DFT results

At the r²SCAN+rVV10 level, CF3COOH/O-terminated TiN(111), O filling the next N layer, one in three O bearing H (adsorbed as the whole molecule, 1.08 per square nanometre) (remark: an idealized termination) shows a surface distortion energy of 0.10 eV, a molecular deformation energy on adsorption of 0.26 eV, an E_int between the deformed adsorbate and surface of -1.44 eV and a nonlocal vdW term of the adsorption energy of -0.33 eV.

At the r²SCAN+rVV10 level, a C atom (in C6H18N3Ti; bonded to 3 H and N; one of 6 alike) of the adsorbed product of the step N-H* + Ti(NMe2)4 → N-Ti(NMe2)3* + HNMe2 on β-Si3N4(0001) termination carrying 6.0 NH2 + 6.0 NH per nm² (coverage = 0.67/nm2) (remark: the product may have lower forms) shows a smallest bond length d(C–H) of 1.09 Å, a longest C–H bond length of 1.10 Å, a length of the C–N bond of 1.45 Å and a height z (z = 0 at the top heavy atom of the adsorbate-free surface) of 3.2 Å.